Within r2SCAN+rVV10, CuHg2GaS4 in I-4 is found to have a ρ of 6.35 g cm⁻³, a formation energy with respect to competing phases of 20 meV atom⁻¹ and a crystal binding energy relative to isolated atoms of 3.08 eV per atom.